Simulation summary

Q: What does AM05 give for Zr substituting for Ta in Na2LiTaS4 (space group P-42m) (1 in 4)?
A: The total magnetic moment per cell is 1 μ_B and the highest spin moment of any atom is 0.195 μ_B.

Task: estimate the hybrid DFT (HSE06) result for Ga₂RuCa (space group Pnma).
Answer: DOS within ~0.4 eV of EF 0.387 states/eV per atom

Task: estimate the DFT-PBEsol result for SnRuMg₂(112̄0) surface (space group P6₃/mmc) (thickness t = 9.1 Å).
Answer: work function 4.16 eV

Q: What does DFT-PBEsol give for Ca3Ni4In4 (space group I-43m)?
A: The volume per atom is 20.7 Å³/atom.

Task: estimate the MACE-MPA-0 (machine-learned potential) result for indium at the antimony position (site 2 of 3) in delta-Sb₂Te (1/24 substitution) (remark: doubtful: it includes the strain energy of another functional's geometry).
Answer: substitutional energy -0.39 eV

Q: What does DFT (r2SCAN) give for chlorine at the selenium position (4-fold site) in SnSr₂Se₄ (space group Ama2) (1/16 substitution)?
A: The unit-cell edge length a is 10.44 angstrom, the unit-cell parameter b is 10.93 angstrom, the cell parameter along the c axis is 7.548 angstrom, the mean nearest-neighbor distance dNN of the dopant site is 2.827 angstrom and the per-atom volume change ΔV/V0 is -0.379 %.

Q: What does PET-OMat-S (machine-learned potential) give for Hg₅S₃Se₂(100) surface (space group C2) (thickness t = 4.7 Å)?
A: The γ_surf is 0.17 J/m^2.

Task: estimate the SOGGA result for Co₄Ir₅(110) surface (space group I4/mmm) (thickness t = 11.0 Å) (remark: not the ground state).
Answer: calculated band gap 0.00 eV

Q: What does hybrid DFT (HSE06) give for AcGaF6 (space group R-3m)?
A: The calculated lowest direct band-gap energy E_dir is 8.557 eV and the directional harmonic mean hole mass ⟨1/mh*⟩⁻¹ is 2.544 m0.

Task: estimate the DFT-PBEsol result for aluminum at the ruthenium position in L12 Ru₃Nb (1/24 substitution) (remark: doubtful).
Answer: substitutional energy -1.00 eV

Q: What does DFT-PBEsol give for Al₂Au₂U (space group Cmme) (remark: not the ground state)?
A: The cell parameter along the c axis is 10.46 angstrom.

Task: estimate the HSE03 result for the (110) surface of TiIrCoAl (space group P4mm) (6.4 Å film).
Answer: calculated band gap 0.00 eV

Task: estimate the vdW-DF-cx result for AlCuPt(110) surface (space group F4̄3m) (thickness t = 8.2 Å) (remark: doubtful: it includes the strain energy of another functional's geometry).
Answer: γ_surf 1.48 J/m^2

Q: What does GFN1-xTB (tight binding) give for Pt₃SnSe₈ (space group P3̄m1)?
A: The DOS within ~0.4 eV of EF is 0.434 states/eV per atom.

Q: What does hybrid DFT (HSE06) give for Cu₂GeSSe₂(100) surface (space group Imm2) (thickness t = 11.7 Å) (remark: doubtful: it includes the strain energy of another functional's geometry)?
A: The γ_surf is 0.36 J/m^2.

Q: What does mBEEF give for tungsten at the antimony position (5-fold site) in stibnite Sb₂S₃ (space group Pnma) (1/16 substitution) (remark: doubtful: it includes the strain energy of another functional's geometry)?
A: The substitutional energy is 1.41 eV.

Task: estimate the DFT (r2SCAN) result for CdPb₄S₅(001) surface (space group I4/m) (thickness t = 5.9 Å).
Answer: calculated lowest direct band-gap energy E_dir 2.175 eV

Q: What does hybrid DFT (HSE06) give for RbPS₃(110) surface (space group Immm) (thickness t = 10.7 Å)?
A: The ionisation energy is 5.90 eV.

Q: What does DFT (r2SCAN) give for NiLaGe (space group P6₃/mmc)?
A: The DOS within ~0.4 eV of EF is 0.871 states/eV per atom.

Task: estimate the MVS result for WTi (space group I4/mmm).
Answer: DOS within ~0.4 eV of EF 1.241 states/eV per atom

Task: estimate the GAM result for Ru₃Ti₂Zr(110) surface (space group P4/mmm) (thickness t = 4.4 Å).
Answer: work function 4.05 eV

Q: What does hybrid DFT (HSE06) give for the (10-10) surface of hexagonal CsVCl3 (space group P63/mmc) (12.4 Å film) (remark: not the ground state)?
A: The ⟨dNN⟩ is 2.712 angstrom, the slab thickness between the outermost nuclei is 10.29 angstrom and the shortest interatomic contact is 2.484 angstrom.

Q: What does vdW-DF-C09 give for gold at the copper position in CuPdF₆ (space group R3̄) (1/4 substitution)?
A: The highest spin moment of any atom is 0.603 μ_B.

Task: estimate the hybrid DFT (HSE06) result for a thin film exposing the (010) face of Ni₂ZrMg (slab thickness of about 10 Å, indexed in the ordered cell, Mg atoms nearest the surface replaced with In).
Answer: calculated band gap 0.00 eV